Simulation summary

Formula; Case; Functional; Remark; Result
amorphous InGaZnO4 (cooled at 3 K/ps); "In atom (neighbours O at 2.04, 2.08, 2.17, 2.17 and 2.32 Å; nearest metal In at 3.15 Å; 4.93 Å from the defect) at an O vacancy (charge +1; the missing O was bonded to 1 In, 1 Ga and 2 Zn; nearest metals Zn at 1.9 Å, Ga at 2.0 Å, In at 2.5 Å, Zn at 2.9 Å and Ga at 3.7 Å)"; r2SCAN; "a learned potential made the glass; this form is never the stable one in HSE06"; "net s spin on the atom (in its PAW sphere) 0.004 electrons; net p spin on the atom (in its PAW sphere) 0.003 electrons; net d spin on the atom (in its PAW sphere) 0.001 electrons"
gaseous Co(SiH3); name: (silyl)cobalt; PBE0-D3(BJ)//ωB97X-D3(BJ); "not checked against measurements; the double hybrid and the other functionals disagree; a ground state's spin is unsure"; "adiabatic electron affinity 0.87 eV; anion vertical detachment energy 1.05 eV"